DFT results

In₂GaAlP₄ (#160), +0.8% biaxial strain in the (0001) plane | DFT (LDA) | mean electron mass: 0.10 m_e
Hg₂SiS₄ (#121) | SG4 | mean electron mass: 0.19 m_e
Sc₂GeS₄ (#12) | HLE16 | mean electron mass: 0.99 m_e
WO3 (Pm-3m), at 10 GPa | DFT (LDA) (remark: doubtful) | mean electron mass: 0.23 m_e; vs experiment: WO3 (P21/c) at ambient pressure: electron mass 0.9 m_e (298 K, approximate value)
KRbLa₂O₄ (#187) | DFT-r2SCAN | mean electron mass: 0.86 m_e
tristrontium tungstate (Sr₃WO₆) (#225), at 3 GPa | mBJ | mean electron mass: 1.03 m_e
C6H10Br2N2Pt (P21/c), at 4 GPa | optB88-vdW (remark: doubtful) | mean electron mass: 5.73 m_e
Ba₂VO₃H (#71) | r²SCAN+rVV10 | mean electron mass: 2.46 m_e
C₁₀H₈N₂ (#14), +3% uniaxial strain along [001] | r²SCAN+D3(BJ) | mean electron mass: 4.25 m_e
Ge₃Bi₂Te₆ (#166), +3.6% shear strain between [1-100] and [0001] | r²SCAN+rVV10 | mean electron mass: 0.13 m_e
C₂₆H₈F₄N₄S₂ (#14) | HSE06+D3 (remark: doubtful) | mean electron mass: 2.11 m_e
C₂₈H₁₂F₄N₄O₂S₂ (#2), at 2 GPa | rVV10 (remark: doubtful: the cell isn't fully relaxed) | mean electron mass: 1.43 m_e
Ca₂Sc₃GaB₄O₁₄ (#146) | DFT-r2SCAN | mean electron mass: 0.62 m_e
La₂S₂HF (#40) | DFT-r2SCAN | mean electron mass: 0.48 m_e
C₄H₅BrN₂O (#2), at 1 GPa | r²SCAN+D4 (remark: doubtful) | mean electron mass: 3.17 m_e
MgHfF₆ (#163) | DFT-r2SCAN | mean electron mass: 4.60 m_e
Mg₃Cd₂Zn₃O₈ (#8), at 6 GPa | DFT-r2SCAN | mean electron mass: 0.28 m_e
BaB₂HfO₆ (#148) | rSCAN | mean electron mass: 1.16 m_e
silicon(IV) selenide (SiSe₂) (#20) | DFT-HSE06 (remark: doubtful) | mean electron mass: 1.00 m_e
In₂Al₃P₅ (#160) | DFT-PBEsol | mean electron mass: 0.35 m_e
InS (Pnnm) | DFT-r2SCAN | mean electron mass: 0.37 m_e; vs experiment: electron mass 0.4 m_e (orthorhombic)
carbon dioxide (CO₂) (#60), at 0.5 GPa | HSE06+D3 | mean electron mass: 0.71 m_e
Cu₃AuS₂ (#155) | DFT-r2SCAN | mean electron mass: 0.60 m_e
Hf3SiO8 (I-42m) | AM05 | mean electron mass: 1.44 m_e